First-principles data

Nd3Si2O8Cl in Pnma by r2SCAN => electron mass (along c) 0.80 m_e, electron mass (along a) 0.81 m_e, electron mass (along b) 7.2 m_e
AgFeF$_5$ in C2/c, #15 by r2SCAN+U => hole mass (along b) 1.2 m_e, hole mass (at 17° from a) 2.5 m_e, hole mass (at 17° from the normal to the ab plane) 8.3 m_e